Calculated properties

gaseous Nb(OEt)3 (name: triethoxoniobium) was studied in r2SCAN-D4//ωB97X-D3(BJ), where its ΔE_elec(triplet − singlet) equals 0.10 eV.

Within B2GP-PLYP-D3(BJ)//ωB97X-D3(BJ), gaseous PtCl(CO)⁺ (singlet, cation of: carbonylchloroplatinum) is found to have a ΔE_elec(triplet − singlet) of 0.55 eV.

Within B2GP-PLYP-D3(BJ)//ωB97X-D3(BJ), gaseous Ta(O)Me2⁻ (singlet, anion of: dimethyloxotantalum) is found to have a ΔE_elec(triplet − singlet) of 0.56 eV.

Within PBE0-D3(BJ)//ωB97X-D3(BJ), gaseous RuOBr2 (name: dibromooxoruthenium) (remark: a ground state's spin is unsure) is found to have a ΔE_elec(triplet − singlet) of 0.06 eV.

gaseous IrS2⁺ (singlet, rearranged, cation of: iridium disulfide) was studied in B2GP-PLYP-D3(BJ)//ωB97X-D3(BJ) (remark: a ground state's spin is unsure), where its ΔE_elec(triplet − singlet) equals -0.15 eV.

Within PBE0-D3(BJ)//ωB97X-D3(BJ), gaseous HfH⁺ (singlet, cation of: hafnium monohydride) is found to have a ΔE_elec(triplet − singlet) of 0.07 eV.

gaseous Co(SiCl3)(CO)3 (name: tricarbonyl(trichlorosilyl)cobalt) was studied in ωB97M-V//ωB97X-D3(BJ), where its ΔE_elec(triplet − singlet) equals 0.16 eV.

gaseous RuO2Br2 (name: dibromodioxoruthenium) was studied in r2SCAN-D4//ωB97X-D3(BJ), where its ΔE_elec(triplet − singlet) equals 0.17 eV.

Within PBE0-D3(BJ)//ωB97X-D3(BJ), gaseous ZrS (name: zirconium monosulfide) (remark: a ground state's spin is unsure) is found to have a ΔE_elec(triplet − singlet) of -0.09 eV.

gaseous BH(NMe3) (name: hydrido(trimethylamine)boron) was studied in B2GP-PLYP-D3(BJ)//ωB97X-D3(BJ) (remark: a ground state's spin is unsure), where its ΔE_elec(triplet − singlet) equals 0.23 eV.

gaseous Ni(N2) (name: (dinitrogen)nickel) was studied in B2GP-PLYP-D3(BJ)//ωB97X-D3(BJ), where its ΔE_elec(triplet − singlet) equals 1.46 eV.

gaseous Ta(NEt2)3 (name: tris(diethylamido)tantalum) was studied in ωB97M-V//ωB97X-D3(BJ), where its ΔE_elec(triplet − singlet) equals 0.31 eV.

gaseous Rh(C5Me5)(CO) (name: carbonyl(pentamethylcyclopentadienyl)rhodium) was studied in B2GP-PLYP-D3(BJ)//ωB97X-D3(BJ) (remark: a ground state's spin is unsure), where its ΔE_elec(triplet − singlet) equals 0.30 eV.

gaseous Mo(NtBu)(OH)2 (name: (tert-butylimido)dihydroxomolybdenum) was studied in PBE0-D3(BJ)//ωB97X-D3(BJ) (remark: a ground state's spin is unsure), where its ΔE_elec(triplet − singlet) equals -0.09 eV.

Within r2SCAN-D4//ωB97X-D3(BJ), gaseous Zr(NMe2)2(OH)⁻ (singlet, anion of: bis(dimethylamido)(hydroxo)zirconium) is found to have a ΔE_elec(triplet − singlet) of 0.39 eV.

gaseous RhClBr2 (name: dibromochlororhodium) was studied in B2GP-PLYP-D3(BJ)//ωB97X-D3(BJ) (remark: a ground state's spin is unsure), where its ΔE_elec(triplet − singlet) equals 0.23 eV and its E_el(S = 2) − E_el(S = 0) equals 0.43 eV.

Within B2GP-PLYP-D3(BJ)//ωB97X-D3(BJ), gaseous SiCp⁻ (singlet, rearranged, anion of: (cyclopentadienyl)silicon) (remark: a ground state's spin is unsure) is found to have a ΔE_elec(triplet − singlet) of 0.05 eV.

Within r2SCAN-D4//ωB97X-D3(BJ), gaseous RhOF2⁺ (singlet, cation of: difluorooxorhodium) (remark: a ground state's spin is unsure) is found to have a ΔE_elec(triplet − singlet) of 0.03 eV and an E_el(S = 2) − E_el(S = 0) of 0.45 eV.

Within PBE0-D3(BJ)//ωB97X-D3(BJ), gaseous HfCl2I⁻ (singlet, anion of: dichloroiodohafnium) is found to have a ΔE_elec(triplet − singlet) of 0.11 eV.

gaseous ZrCl(NMe2)2⁻ (singlet, anion of: chlorobis(dimethylamido)zirconium) was studied in B2GP-PLYP-D3(BJ)//ωB97X-D3(BJ), where its ΔE_elec(triplet − singlet) equals 0.44 eV.

gaseous IrMe2⁻ (singlet, anion of: dimethyliridium) was studied in ωB97M-V//ωB97X-D3(BJ) (remark: a ground state's spin is unsure), where its ΔE_elec(triplet − singlet) equals 0.06 eV.

Within PBE0-D3(BJ)//ωB97X-D3(BJ), gaseous IrHF3⁺ (singlet, cation of: trifluorohydridoiridium) is found to have a ΔE_elec(triplet − singlet) of 0.38 eV.

Within B2GP-PLYP-D3(BJ)//ωB97X-D3(BJ), gaseous PtF3⁻ (singlet, anion of: platinum trifluoride) is found to have a ΔE_elec(triplet − singlet) of 0.41 eV.

gaseous YCp (name: (cyclopentadienyl)yttrium) was studied in B2GP-PLYP-D3(BJ)//ωB97X-D3(BJ) (remark: a ground state's spin is unsure), where its ΔE_elec(triplet − singlet) equals 0.49 eV.

Within r2SCAN-D4//ωB97X-D3(BJ), gaseous HfBr⁺ (singlet, cation of: hafnium monobromide) is found to have a ΔE_elec(triplet − singlet) of 0.08 eV.

gaseous Rh(C2H4)⁻ (singlet, anion of: (ethylene)rhodium) was studied in ωB97M-V//ωB97X-D3(BJ) (remark: spin-contaminated), where its ΔE_elec(triplet − singlet) equals 0.23 eV.

Within B2GP-PLYP-D3(BJ)//ωB97X-D3(BJ), gaseous Mo(cod)(CO) (name: carbonyl(1,5-cyclooctadiene)molybdenum) is found to have a ΔE_elec(triplet − singlet) of 0.33 eV.

gaseous PtBr(CO)⁺ (singlet, cation of: bromo(carbonyl)platinum) was studied in ωB97M-V//ωB97X-D3(BJ), where its ΔE_elec(triplet − singlet) equals 0.26 eV.

Within r2SCAN-D4//ωB97X-D3(BJ), gaseous RuF(CO)2⁺ (singlet, cation of: dicarbonylfluororuthenium) (remark: a ground state's spin is unsure) is found to have a ΔE_elec(triplet − singlet) of 0.18 eV.

gaseous IrH2⁻ (singlet, anion of: iridium dihydride) was studied in PBE0-D3(BJ)//ωB97X-D3(BJ) (remark: a ground state's spin is unsure), where its ΔE_elec(triplet − singlet) equals 0.16 eV.

gaseous Ru(C4H6) (name: (butadiene)ruthenium) was studied in PBE0-D3(BJ)//ωB97X-D3(BJ), where its ΔE_elec(triplet − singlet) equals 0.38 eV.

gaseous MoCp(CO)(NO) (name: carbonyl(cyclopentadienyl)(nitrosyl)molybdenum) was studied in B2GP-PLYP-D3(BJ)//ωB97X-D3(BJ), where its ΔE_elec(triplet − singlet) equals 1.12 eV.